DFT results

formula & symmetry & functional & remark & E_form [eV atom⁻¹] \\
\hline
Ga3 S2 Se1 Te3 Tl3 & P1 & r2SCAN+D3(BJ) & - & -0.4 \\
Li3 Mg1 Sc8 & Cm & r2SCAN+D3(BJ) & - & 0.1 \\
ordered WTiS3.5Se0.5 & P3m1 & rVV10 & - & -1.0 \\
Cd2HgZnTe4 & Cm & WC & - & -0.3 \\
C1 N1 Nb1 V1 & I41md & optB88-vdW & doubtful: it includes the strain energy of another functional's geometry & -0.9 \\
Al2 B2 Ga1 N5 & Imm2 & DFT-PBEsol & - & -1.0 \\
Al1 S1 Se2 Te1 Tl1 Zn1 & P1 & DFT-r2SCAN & - & -0.7 \\
Ag1 Cu1 Ti8 Zn2 & I4/mmm & DFT (LDA) & doubtful: it includes the strain energy of another functional's geometry & -0.1 \\